First-principles data

- conversion of MoO(NH2)Cl2* and H* to MoO(NH2)Cl* and HCl* on the mixed Mo–N termination of β-Mo2N(001): rev-vdW-DF2 (remark: this method missed its lab check; the program warned about an electronic state; only an estimate, as no saddle converged) activation barrier from reactants adsorbed at infinite separation 2.64 eV
- reaction Ir(cod)* + O* → Ir(cyclo[CCH2CH2CHCHCH2CH2CH])* + OH* on Ir(111), cod: 1,5-cyclooctadiene: r2SCAN+rVV10//rev-vdW-DF2 (remark: the same calculation in rev-vdW-DF2 missed its lab check) activation barrier from reactants adsorbed at infinite separation 1.47 eV
- reaction Al(CH3CH(CH2)CH3)* + H* → Al* + CH3CH(CH3)CH3* on Al-terminated γ-TiAl(110): r2SCAN+rVV10//rev-vdW-DF2 (remark: the same calculation in rev-vdW-DF2 missed its lab check; the slab's lower magnetic state isn't used) activation barrier from reactants adsorbed at infinite separation 2.30 eV
- surface reaction CCHCHCHC(ads) + O(ads) → CCHCHCC(ads) + OH(ads) on Ru(10-15): rev-vdW-DF2 (remark: this method missed its lab check) activation barrier from reactants adsorbed at infinite separation 1.84 eV